Calculated properties

Calculations on HfCl4 adsorbed on a full inhibitor layer of acetone (bound by acetone → C3H5O* + ½ H2; 4.7 per nm²) on W (110), bare (1.48 nm² surface unit cell) with transition-state theory on optB88-vdW//r2SCAN+rVV10 (remark: not checked against measurements; the adsorbed precursor has a lower state, perhaps behind a barrier; with estimated vibrations) yield a log10[k_des,mol (s⁻¹)] at 150 °C of 11.1, a log10[k_des,mol (s⁻¹)] at 250 °C of 12.2 and a log10[k_des,mol (s⁻¹)] at 350 °C of 12.9.
Calculations on tris(cyclopentadienyl)lanthanum adsorbed on a full inhibitor layer of butanethiol (bound by BuSH + OH* → C4H9S* + H2O; 3.3 per nm²) on a-HfO2 with an OH site density of 6.7 sites/nm² (1.19 nm² surface unit cell) with rev-vdW-DF2//r2SCAN+rVV10 (remark: not checked against measurements; includes a rearrangement of the surface; one patch of a glass that a learned potential made) yield an adsorption energy of the intact molecule, negative when bound of -0.95 eV.
Calculations on the reaction [CH3O3S]* + Mo(CO)6 → [CH3O3S]Mo(CO)5* + CO at a full inhibitor layer of methanesulfonic acid (bound by MeSO3H → CH3SO3* + ½ H2; 5.6 per nm²), less one molecule per cell, on clean TiN(100) surface (1.78 nm² surface unit cell) with r2SCAN+rVV10 yield a q_Bader of the reacting O atom at the transition state of -1.41 e, a q_Bader of the reacting Mo atom at the transition state of 1.44 e and a q_Bader of the reacting C atom at the transition state of 1.20 e.
With transition-state theory on rev-vdW-DF2//r2SCAN+rVV10, we obtain for the reaction Co(CO)2* + H2 → Co(CO)(H2)* + CO on amorphous SiO2 at 4.1 OH·nm⁻² bearing the O-Co(CO)2* species left when CoCp(CO)2 reacts with O-H* and gives off C5H6 (in-plane cell area 1.45 nm², pressure of the gas 10 Pa) (remark: not checked against measurements; a lower path may exist; no saddle was found; one patch of a glass that a learned potential made; the precursor's own reaction is doubtful; the slab has a lower form) a log10 of the net turnover frequency in s⁻¹ at 150 °C, neglecting competing reactions of -11.6, a log10 of the net turnover frequency in s⁻¹ at 250 °C, neglecting competing reactions of -8.4, a log10 of the net turnover frequency in s⁻¹ at 350 °C, neglecting competing reactions of -6.3 and a log10 of the net turnover frequency in s⁻¹ at 450 °C, neglecting competing reactions of -4.8.
Calculations on the reaction Ru(tmm)(CO)3 → Ru(tmm)(CO)3* (between the inhibitors; Ru(tmm)(CO)3 = tricarbonyl(trimethylenemethane)ruthenium) at a full inhibitor layer of (3-aminopropyl)triethoxysilane (bound by APTES → SiC9H22NO3* + ½ H2; 1.3 per nm²) on Ru (0001), bare (in-plane cell area 1.57 nm², pressure of the gas 10 Pa) with transition-state theory on optB88-vdW//r2SCAN+rVV10 (remark: not checked against measurements; from a constrained structure, not a true saddle; the top may be a constrained point on the way into the layer; with estimated vibrations) yield a common logarithm of the forward reaction rate coefficient (per second, from the adsorbed state) at 250 °C of 7.1.